Computed values

Within PET-OMat-S (machine-learned potential), SnPb2STe2 (C2/m, monoclinic) (Immm order) is found to have an energy relative to the Imm2 order of 7.549 meV/atom. Tl2VSCl5 (I4mm, tetragonal) was studied in HSE06 hybrid DFT, where its calculated band gap equals 1.98 eV.